Calculated properties

According to DFT (PBEsol), Ti substituting for Nb in Cs5Nb2S4Cl9 (space group Immm) (1 in 4) has a total spin magnetic moment of the cell of 1 Bohr magnetons and a highest spin moment of any atom of 0.359 Bohr magnetons. According to Hartree-Fock, a Re_{Si} center (4-fold site) in benitoite-type BaSi4O9 (1 in 8) has a total spin magnetic moment of the cell of 1 Bohr magnetons and a highest spin moment of any atom of 1.230 Bohr magnetons. At the TM level, a Fe_{V} center in alpha-vanadium(V) oxide (space group Pmmn) (1 in 8) shows a total spin magnetic moment of the cell of 3 Bohr magnetons and a highest spin moment of any atom of 1.912 Bohr magnetons. According to MGGAC, a Mo_{Ta} center in tantala (Ta2O5) (space group Cmmm) (8.33% Mo) has a total spin magnetic moment of the cell of 0.999 Bohr magnetons and a highest spin moment of any atom of 0.873 Bohr magnetons.